Simulation summary

Crystal  Space group  Method  Absorption cross section per unit volume of a small sphere in water from 400 to 700 nm [μm²/μm³]  Absorption cross section per unit volume of a small sphere in water from 700 to 1350 nm [μm²/μm³]
Fe3Co  P4/mmm  r2SCAN  14  5.8
SrAu6Bi2  Immm  r2SCAN  14  5.6
Sc3ZrRu2  P4/mmm  r2SCAN  16  6.2
Mg2Cu5Ga4  Fmmm  r2SCAN  15  3.0